Computed values

formula & symmetry & theory & HSE06-calculated hydrogen adsorption energy ΔE_H [eV] \\
\hline
monoclinic cadmium orthotellurate(001) surface & - & the study of adsorption in HSE06 (starting from r2SCAN's structures) & -0.17 \\
La2 O4 Pr2 Se3(100) surface & Amm2, No. 38 & the study of adsorption in HSE06 (starting from r2SCAN's structures) & 0.16 \\